Calculated properties

Crystal; Functional; Remark; Binding energy of the free neutral atom to the sheet (positive if bound) [eV]
interstitial W inside the layer in free-standing monolayer WS2 (2H) under 2% biaxial compression; HSE; "the same atoms are lower as another defect; not checked against measurements"; 1.13
In adsorbed on free-standing single-layer 2H-MoTe2; HSE; not checked against measurements; 1.10
interstitial N inside the layer in free-standing monolayer ZrNCl (β); rev-vdW-DF2; not checked against measurements; 1.77
adsorbed gold atom on a freestanding β-Sb monolayer; rev-vdW-DF2; "depends on the cell's size; not checked against measurements"; 2.00